First-principles data

Within transition-state theory on r²SCAN+rVV10, one Br guest atom on free-standing monolayer h-BN containing a four-atom pore (one N site and its three neighbours) whose 6 rim atoms each bear one H (remark: not checked against measurements; the atom probably desorbs more easily than it passes; rough, by a factor of ten or more; no tunnelling) is found to have a log10 of the rate of crossing the barrier through the sheet in s⁻¹ (from where it lands, 25 °C) of -18.9, a log10 of the prefactor for crossing the barrier through the sheet in s⁻¹ (from where it lands, 25 °C) of 11.3, a log10 of the rate of crossing the barrier through the sheet in s⁻¹ (from where it lands, 400 °C) of -2.0 and a log10 of the prefactor for crossing the barrier through the sheet in s⁻¹ (from where it lands, 400 °C) of 11.4.
Within transition-state theory on r²SCAN+rVV10, one Ne atom on a free-standing trigonal prismatic (1H) MoSe₂ monolayer with one top-plane Se atom removed (remark: not checked against measurements; bonds of the sheet break open; new bonds form within the sheet; rough, by a factor of ten or more; no tunnelling) is found to have a log10 of the rate of crossing the barrier through the sheet in s⁻¹ (per opening, from the gas at 1 bar, 25 °C) of -99.4, a log10 of the prefactor for crossing the barrier through the sheet in s⁻¹ (per opening, from the gas at 1 bar, 25 °C) of 5.9, a log10 of the rate of crossing the barrier through the sheet in s⁻¹ (per opening, from the gas at 1 bar, 400 °C) of -40.5 and a log10 of the prefactor for crossing the barrier through the sheet in s⁻¹ (per opening, from the gas at 1 bar, 400 °C) of 6.2.
one Si atom on free-standing monolayer h-BN with a four-atom hole (one B and its three neighbours) was studied in transition-state theory on RPBE-D3(0) on r²SCAN+rVV10 geometries (remark: not checked against measurements; bonds of the sheet break open; only between two bound sites, not for getting free; leaving the opening costs more; rough, by a factor of ten or more; no tunnelling), where its log10 of the rate of crossing the barrier through the sheet in s⁻¹ (from where it lands, 25 °C) equals -13.0 and its log10 of the rate of crossing the barrier through the sheet in s⁻¹ (from where it lands, 400 °C) equals 1.3.
Within transition-state theory on rev-vdW-DF2 on r²SCAN+rVV10 geometries, one hydrogen atom on suspended defect-free monolayer 1H-WS₂ (remark: not checked against measurements; bonds of the sheet break open; the atom probably desorbs more easily than it passes; rough, by a factor of ten or more; no tunnelling) is found to have a log10 of the rate of crossing the barrier through the sheet in s⁻¹ (from where it lands, 25 °C) of -1.8 and a log10 of the rate of crossing the barrier through the sheet in s⁻¹ (from where it lands, 400 °C) of 6.5.
Within transition-state theory on r²SCAN+rVV10, one P atom on free-standing monolayer 1H-WSe₂ lacking two Se atoms, one from each face and as near each other as possible (remark: not checked against measurements; bonds of the sheet break open; only between two bound sites, not for getting free; leaving the opening costs more; rough, by a factor of ten or more; no tunnelling) is found to have a log10 of the rate of crossing the barrier through the sheet in s⁻¹ (from where it lands, 25 °C) of -8.3, a log10 of the prefactor for crossing the barrier through the sheet in s⁻¹ (from where it lands, 25 °C) of 12.8, a log10 of the rate of crossing the barrier through the sheet in s⁻¹ (from where it lands, 400 °C) of 3.5 and a log10 of the prefactor for crossing the barrier through the sheet in s⁻¹ (from where it lands, 400 °C) of 12.9.
Within transition-state theory on r²SCAN+rVV10, one Br atom on free-standing monolayer 1H-WSe₂ lacking two Se atoms, one from each face and as near each other as possible (remark: not checked against measurements; bonds of the sheet break open; new bonds form within the sheet; an electronic state is unsure; the atom probably desorbs more easily than it passes; rough, by a factor of ten or more; no tunnelling) is found to have a log10 of the rate of crossing the barrier through the sheet in s⁻¹ (from where it lands, 25 °C) of -40.7, a log10 of the prefactor for crossing the barrier through the sheet in s⁻¹ (from where it lands, 25 °C) of 12.4, a log10 of the rate of crossing the barrier through the sheet in s⁻¹ (from where it lands, 400 °C) of -11.1 and a log10 of the prefactor for crossing the barrier through the sheet in s⁻¹ (from where it lands, 400 °C) of 12.4.
Within transition-state theory on RPBE-D3(0) on r²SCAN+rVV10 geometries, one O atom on a free-standing h-BN sheet, one layer thick, with a 21.8° tilt boundary of pentagonal and heptagonal rings containing B–B bonds (after relaxation the defect differs on its two sides, one called upper) (remark: not checked against measurements; bonds of the sheet break open; only between two bound sites, not for getting free; leaving the opening costs more; rough, by a factor of ten or more; no tunnelling) is found to have a log10 of the rate of crossing the barrier through the sheet in s⁻¹ (from where it lands from above, 25 °C) of -26.0 and a log10 of the rate of crossing the barrier through the sheet in s⁻¹ (from where it lands from above, 400 °C) of -4.3.
one F atom on a free-standing trigonal prismatic (1H) MoS₂ monolayer with one top-plane S atom removed was studied in transition-state theory on HSE06-D3(BJ) on r²SCAN+rVV10 geometries (remark: not checked against measurements; bonds of the sheet break open; the atom probably desorbs more easily than it passes; rough, by a factor of ten or more; no tunnelling), where its log10 of the rate of crossing the barrier through the sheet in s⁻¹ (from where it lands from above, 25 °C) equals -88.8 and its log10 of the rate of crossing the barrier through the sheet in s⁻¹ (from where it lands from above, 400 °C) equals -32.2.